DFT results

monoclinic Y6SnTe2Se3 (C2/m, #12); r2SCAN+rVV10; elastic stiffness C46 24.6 GPa
monoclinic Sc3MgO (Cm, #8); r2SCAN meta-GGA; G 43.0 GPa; Young's modulus 108 GPa; Poisson's ratio 0.26; theoretical density 2.96 g/cm3; modulus of hydrostatic compression 73.5 GPa; universal anisotropic index 0.12
cubic YScMgAl (F-43m, #216); r2SCAN meta-GGA; L* 80; a* 0.00; color parameter b* 2; C*_ab 2
ZrPtCuSi2 (I-4m2); r2SCAN meta-GGA; unscreened free-carrier plasma energy ħω_p 4.15 eV; minimum unscreened ħω_p over polarizations 4.05 eV; position of the lowest plasmon resonance 19.38 eV; solar-weighted absorptance of an optically thick sample 45 %; fraction of daylight transmitted by a 10-nm-thick film 20 %; hyperbolic bandwidth 0.00 eV
monoclinic Hf2ON2 (Cc, #9); r2SCAN shifted to the HSE06 gap; long-wavelength index of refraction 2.52; optical dielectric constant 6.33; refractive index at 589 nm 2.63; birefringence in the long-wavelength limit 0.144; double refraction for 589 nm light 0.169; V-number 18
orthorhombic ordered Cs0.5Li0.5AcS2 (Cmcm, #63); r2SCAN+rVV10; electron DOS mass m_de 0.76 m_e; effective density of states in the conduction band at room temperature 1.7e+19 per cm³; energy difference between the first and second conduction bands 0.00 eV; hole mass 2.3 m_e; m_h* (DOS) 4.1 m_e; effective density of states at the valence band edge at room temperature 2.1e+20 per cm³
Rb(HF)(H2PO4) (Pna21); r2SCAN shifted to the HSE06 gap; photon energy hν at the 1 per micron onset of direct absorption 8.45 eV; calculated absorption onset relative to the band gap 0.84 eV; photon energy hν at the 10 per micron onset of direct absorption 9.48 eV; 589 nm absorption coefficient due to k-conserving transitions 0.00 per μm; maximum theoretical PV efficiency for a 0.5-micrometer-thick absorber (direct absorption only) 0.0 %
monoclinic Zn2Fe3VO8 (C2/m, #12); r2SCAN+U shifted to the HSE06 gap; long-wavelength index of refraction 2.21; optical dielectric constant 4.86; refractive index at 589 nm 2.66; birefringence in the long-wavelength limit 0.096; double refraction for 589 nm light 0.836; photon energy hν at the 1 per micron onset of direct absorption 2.08 eV
orthorhombic Rb3AuSn4 (Pmmn, #59); r2SCAN meta-GGA; rate of change of the band gap with pressure -82.3 meV/GPa; calculated volumetric deformation potential of the energy gap 1.21 eV; calculated slope of the minimum direct gap vs. ln(V/V_0) 0.66 eV; modulus of hydrostatic compression 14.7 GPa
monoclinic ordered Ba0.5Sr0.5As (Cm, #8); r2SCAN+rVV10; B/G 1.87; v_l 3.67 km s⁻¹; shear wave velocity 2.05 km s⁻¹; v_m 2.28 km s⁻¹; Θ_D 217 K; glass limit of κ_lat 0.44 W m-1 K-1
β-Ba3Y(BO3)3; r2SCAN meta-GGA; elastic stiffness C11 116 GPa; elastic stiffness C12 46.4 GPa; elastic stiffness C13 55.5 GPa; elastic stiffness C33 153 GPa; elastic stiffness C44 42.3 GPa; elastic stiffness C14 -2.2 GPa
orthorhombic WCoNi (Imm2, #44); r2SCAN meta-GGA; closest Co–Ni contact distance 2.51 angstrom; closest W–Ni contact distance 2.54 angstrom
tetragonal MnFe2Pt (I4/mmm, #139); r2SCAN meta-GGA; elastic stiffness C11 233 GPa; elastic stiffness C12 161 GPa; elastic stiffness C13 105 GPa; elastic stiffness C33 241 GPa; elastic stiffness C44 104 GPa; elastic stiffness C66 143 GPa
tetragonal SmTb(PO4)2 (I-4m2, #119); r2SCAN meta-GGA; electron effective mass 1.80 m_e
orthorhombic K2PtS2 (Immm, #71); r2SCAN meta-GGA; K_0 40 GPa
monoclinic RbAuGeSe3 (C2/m, #12); r2SCAN+rVV10; electron effective mass 0.45 m_e
monoclinic Rb2NaTiBr6 (C2/m, #12); r2SCAN+U+rVV10; enthalpy of formation -1.76 eV atom⁻¹
monoclinic Co7Ga3 (C2/m, #12); r2SCAN meta-GGA; volume magnetization μ_0M 1.09 T; electron spin polarisation at ε_F -32 %
monoclinic PtVSe4 (Cm, #8); r2SCAN+rVV10; G 22.0 GPa; Young's modulus 56.0 GPa; Poisson's ratio 0.27; theoretical density 7.22 g/cm3; modulus of hydrostatic compression 34.0 GPa; universal anisotropic index 4.3
C13H14FeO5 (P-1); r2SCAN+rVV10; electron effective mass 9.30 m_e
rhombohedral In6IrO12 (R-3, #148); r2SCAN meta-GGA; elastic stiffness C15 9.7 GPa
Ba2TaS4 (I4/mmm); r2SCAN+rVV10 (remark: metallic, and in good metals electrons carry most of the heat); B/G 2.00; v_l 4.70 km s⁻¹; shear wave velocity 2.57 km s⁻¹; v_m 2.87 km s⁻¹; Θ_D 289 K; glass limit of κ_lat 0.63 W m-1 K-1
triclinic TlNpSn2Cl8 (P-1, #2); r2SCAN+rVV10; effective density of states at the valence band edge at room temperature 8e+20 per cm³; splitting between the top valence band and the next same-spin band 0.07 eV; absolute VBM↑–VBM↓ separation 1.43 eV
Ca3Au7Ge4 (C2/m); r2SCAN meta-GGA; plasma frequency ω_p 3.66 eV; v_F,rms 5.70 ×10⁵ m/s; bulk resistivity × electron mean free path 22.2 ×10⁻¹⁶ Ω m²; lowest Drude plasma frequency 2.79 eV; highest plasma frequency ω_p in any direction 4.75 eV; resistivity–mean free path product along the best axis 12.9 ×10⁻¹⁶ Ω m²
hexagonal Sc3Rh2IrSn3 (P-62m, #189); r2SCAN meta-GGA; enthalpy of formation -0.87 eV atom⁻¹
monoclinic PbB2Br8 (C2/c, #15); r2SCAN+rVV10; calculated minimum direct band gap 3.79 eV; calculated band gap in the presence of spin-orbit coupling 2.91 eV
tetragonal Sr2Ag3AuAl4 (P-4m2, #115); r2SCAN meta-GGA; N(E_F) 0.44 per eV per atom
monoclinic Ti4VPd (C2/m, #12); r2SCAN meta-GGA; Pd quadrupolar coupling constant C_Q (absolute value) 131 MHz; highest Pd NQR frequency 37.3 MHz
orthorhombic ScRhGa2 (Cmcm, #63); r2SCAN meta-GGA; 450 nm reflectance 47 %; 550 nm reflectance 46 %; 633 nm reflectance 56 %; 650 nm reflectance 57 %
monoclinic Mg5Rh (C2/m, #12); r2SCAN meta-GGA; elastic stiffness C46 -6.7 GPa
orthorhombic Sc6Zn2Al (Immm, #71); r2SCAN meta-GGA; hyperbolic bandwidth 0.00 eV; mean imaginary dielectric constant ε₂ due to interband transitions at wavelengths of 800 to 2500 nm 41
thortveitite-type Cd2As2O7 (C2/m, #12); r2SCAN meta-GGA; elastic stiffness C11 180 GPa; elastic stiffness C12 73.0 GPa; elastic stiffness C13 88.3 GPa; elastic stiffness C22 132 GPa; elastic stiffness C23 96.2 GPa; elastic stiffness C33 145 GPa